DFT results

We ran HSE06-D3(BJ)//r²SCAN+rVV10 on a neutral C atom on P's site in clean mixed-dimer InP(001)-(2×4) surface (cell cross-section 2.77 nm² parallel to the surface) (remark: r2SCAN+rVV10 missed its lab check; a carrier lies partly on the slab's underside; its electronic state is in doubt) and found that its segregation energy from the seventh atomic layer to the third atomic layer (negative if favourable) is -0.30 eV and its segregation energy from the seventh atomic layer to the fifth atomic layer (negative if favourable) is -0.34 eV.